First-principles data

compound, space group, method, result, measured
NiCo2Te4, Fd-3m, GGA-PBEsol, mean density of states in a window of roughly ±0.4 eV centred on EF 0.425 states/eV per atom; Voigt–Reuss–Hill shear modulus 41.67 GPa; E_Hill 110.1 GPa; elastic stiffness constant C11 165.9 GPa; elastic stiffness constant C12 70.46 GPa; elastic stiffness constant C44 38.07 GPa, -
SiO2, "C2, No. 5", GGA-PBE, a 7.664 Å; length of lattice vector b 12.06 Å; cell length c 4.960 Å; density ρ 1.903 g/cc; average nearest-neighbor distance ⟨dNN⟩ 1.628 Å; conventional unit-cell parameter β 113.7 °, SiO2 (hexagonal): density 2650 kg/m³ (298 K)
BaSr2Sn3O9, "P4/mmm, No. 123", SevenNet-0 (machine-learned potential), formation energy -2.22 eV/atom, -
KMgSb, "P4/nmm, No. 129", PW91, Voigt–Reuss–Hill shear modulus 14.80 GPa; E_Hill 36.53 GPa; elastic stiffness constant C11 54.08 GPa; elastic stiffness constant C12 8.12 GPa; elastic stiffness constant C13 12.56 GPa, -